Calculated properties

MACE-MPA-0 (machine-learned potential) gives Pb6S2Se3Te (P2/m) a bulk modulus B_0 of 44 GPa.
PET-OMat-S (machine-learned potential) predicts that TiMo6Ga (Amm2) has a bulk modulus B_0 of 200 GPa.
DFT-PBEsol predicts that Ca2CuO2Cl (R-3m) has a bulk modulus B_0 of 66 GPa.
DFT-PBEsol gives Ni6Zn2N (P4/mmm) a bulk modulus B_0 of 206 GPa.
DFT-HSE06 gives Ta5Pt (Cmmm) a bulk modulus B_0 of 226 GPa.
MACE-MPA-0 (machine-learned potential) predicts that Nb4InB2P (P-6m2) has a bulk modulus B_0 of 176 GPa.
DFT-r2SCAN gives Ca2V2O7 (calcium pyrovanadate) (C2/m) a bulk modulus B_0 of 80 GPa.
DFT-PBEsol predicts that VNb2C2 (R-3m) has a bulk modulus B_0 of 251 GPa.
DFT-PBEsol gives MgPtPdSn (F-43m) a bulk modulus B_0 of 141 GPa.
rigid-ion Morse (force field) predicts that Ca3SiO5 (C3S) (P-43m) has a bulk modulus B_0 of 100 GPa.
PET-OMat-S (machine-learned potential) predicts that Lu4InGaN6 (P2/m) has a bulk modulus B_0 of 172 GPa.
DFT-PBEsol predicts that LiZnGe (F-43m) has a bulk modulus B_0 of 50 GPa.